Computed values

formula & space group & theory & energy of mixing ΔE_mix (reference states: LuOBiS2 and LaOBiS2, both in space group P4/nmm) [meV per atom] \\
\hline
orthorhombic LaLuO2Bi2S4 & Imma, No. 74 & rev-vdW-DF2 & 3.331 \\